[HSE06-D3(BJ)//r2SCAN+rVV10] clean Ge(001)-2×1, strained by −3.0% in its plane, neutral S atom on Ge's site, 1.20 nm² cell (remark: r2SCAN+rVV10 missed its lab check; includes a rearrangement of the surface; its electronic state is in doubt; the dopant has lost some of that site's bonds): layer-9-to-layer-3 segregation energy, inter-row position, negative values favour segregation = -0.83 eV, segregation energy from the ninth to the fourth atomic layer (under a dimer row), negative if favourable = -1.20 eV